[r2SCAN meta-GGA] tetragonal SmB₂C₂ (space group #127): mean Bader effective charge QB of Sm = 1.74 e, mean Bader effective charge QB of B = 1.72 e, mean Bader effective charge QB of C = -2.59 e
[r2SCAN meta-GGA] tetragonal Ti₄SnSb₂ (space group #122): Drude plasma frequency = 1.52 eV, √⟨v_F²⟩ = 2.06 ×10⁵ m/s, bulk resistivity × electron mean free path = 46.7 ×10⁻¹⁶ Ω m², ωp,min = 1.51 eV, max. plasma freq. = 1.52 eV, ρ0λ along the best axis = 46.0 ×10⁻¹⁶ Ω m²
[r2SCAN meta-GGA] monoclinic CuAg₂Zn₈ (space group #12): ε1 at 633 nm = -24, imaginary part of the dielectric constant at a wavelength of 633 nm = 22
[r2SCAN meta-GGA] monoclinic NiSbS (nickel antimony sulfide) (space group #14): formation enthalpy = -0.33 eV atom⁻¹
[r2SCAN shifted to the HSE06 gap + spin-orbit coupling] Cu2TeCl6 (space group R-3): n(E ⊥ c) at 589 nm = 2.87, refractive index nc at 589 nm = 2.42
[r2SCAN+U] rhombohedral FeTi₃Sb₂(PO₄)₆ (space group #146): μ_Fe = 3.40 μ_B
[r2SCAN meta-GGA] orthorhombic FeNi₂Pd₆ (space group #69): shear modulus G = 71.3 GPa, modulus of elasticity in tension = 189 GPa, Poisson's ratio ν = 0.33, theoretical density = 10.9 g/cc, modulus of hydrostatic compression = 184 GPa, elastic anisotropy index Aᵁ = 0.81
[r2SCAN meta-GGA] tetragonal Ca₅PtGe₂ (space group #140): 400–700 nm absorption cross section per volume of a sphere in water in the small-particle limit = 19 μm²/μm³, 700–1350 nm absorption cross section per volume of a sphere in water in the small-particle limit = 8.1 μm²/μm³
[r2SCAN shifted to the HSE06 gap] rhombohedral Rb₂PbCr₂O₈ (space group #166): n(E ⊥ c) at 589 nm = 2.16, refractive index nc at 589 nm = 2.09
[r2SCAN meta-GGA] La6N3S4Br (space group Pnma): average Bader volume per La atom = 21.5 Å^3, average Bader volume per N atom = 18.5 Å^3, average Bader volume per S atom = 29.4 Å^3, average Bader volume per Br atom = 33.8 Å^3
[r2SCAN meta-GGA] Nd3CuSnS7 (space group P63): nearest-neighbour Cu–S distance = 2.24 Å, nearest-neighbour Sn–S distance = 2.37 Å, nearest-neighbour Nd–S distance = 2.80 Å
[r2SCAN meta-GGA] trigonal Ba₃PaTi₂O₉ (space group #164): μ_Pa = 0.04 μ_B, μ_Ti = 0.34 μ_B
[r2SCAN meta-GGA] tetragonal Ta₅Cu₄Si₄ (space group #87): interband imaginary permittivity ε″ at 3 eV = 15, interband imaginary permittivity ε″ at 5 eV = 12
[r2SCAN meta-GGA] tetragonal Fe₄Pd₅Pt₄ (space group #87): saturation magnetisation μ_0M_s = 1.04 T, degree of spin polarisation at the Fermi energy = -61 %
[r2SCAN+rVV10] orthorhombic ordered Rb₂AgSb₀.₅As₀.₅ (space group #38): shear modulus G = 8.5 GPa, modulus of elasticity in tension = 22.3 GPa, Poisson's ratio ν = 0.32, theoretical density = 4.53 g/cc, modulus of hydrostatic compression = 19.9 GPa, elastic anisotropy index Aᵁ = 2.5
[r2SCAN shifted to the HSE06 gap] orthorhombic Li₂CuBr₃ (space group #44): refractive index along the a axis at 589 nm = 1.81, refractive index along the b axis at 589 nm = 1.79, refractive index nc at 589 nm = 1.79